Computed values

crystal, symmetry, case, theory, remark, result
ZnRu3, "Pmmm, #47", -, HSE06 hybrid DFT, without LO-TO splitting, top zone-centre optical mode 285 cm⁻¹
ZnCuYLa, "F-43m, #216", -, SOGGA, -, mean atomic volume 22.5 Å^3/atom
PtSn2S3Se3, "P3m1, #156", [0001] axis strained uniaxially by -2.4%, DFT-LDA, doubtful: it relaxed to a cell whose proportions differ from the given one's by over 8%, mean atomic volume 21.1 Å^3/atom
HgSr2O3, "R-3m, #166", -, r2SCAN meta-GGA, without LO-TO splitting, top zone-centre optical mode 669 cm⁻¹
ordered Al0.5Ga0.5O, "Imm2, #44", -, AFQMC, -, E_coh 5.209 eV per atom
AlGaLa, "Amm2, #38", -, DFT (PBEsol), -, electron-phonon coupling parameter 0.496; average distance an electron travels between collisions at 300 K 4.471 nm
ordered In0.5Ga0.5Se, "P3m1, #156", at p = 2 GPa, DD-PBE0, -, calculated Eg 1.19 eV
WSc6O12, "R-3, #148", -, DFT (PBEsol), -, wavenumber of the lowest-lying optical phonon at the Brillouin zone centre (negative if imaginary) 132.8 cm⁻¹
Pd2Cu2Co, "P3m1, #156", at p = 16 GPa, HISS, -, magnetic moment per atom 0.43 μB per atom
PdMn2V3, "P4/mmm, #123", -, DFT (PBEsol), -, N(E) within ~0.4 eV of EF 0.786 states/eV per atom; largest normal-mode wavenumber at the simulation cell's Brillouin-zone center 352.6 cm⁻¹
AuAgSc, "I4mm, #107", -, HSE06 hybrid DFT, -, B0 109 GPa
ScMo2B4, Immm, -, optB88-vdW, -, mean atomic volume 10.1 Å^3/atom
Y2O2Te, "I4/mmm, #139", at p = 5 GPa, DFT (PBEsol), -, cell parameter a 3.836 Å; cell length c 12.00 Å; volumetric mass density 6.346 g/cc; avg. NN distance rNN 2.426 Å; shortest center-to-vertex distance in the O coordination polyhedron 2.202 Å; longest O bond length in the first coordination shell 2.202 Å
FeIrSrB2, "I-4m2, #119", -, r2SCAN meta-GGA, -, N(E) within ~0.2 eV of EF 0.600 states/eV per atom; degree of spin polarisation around EF -76.76 %; maximum site-projected spin moment 1.357 μB
Ga3Pt3Zr2Hf, "Amm2, #38", -, PET-OMAD-S (machine-learned potential), -, mean atomic volume 17.1 Å^3/atom
ordered Si0.5Ge0.5, "Pmma, #51", -, DFT (PBEsol), -, mean atomic volume 21.3 Å^3/atom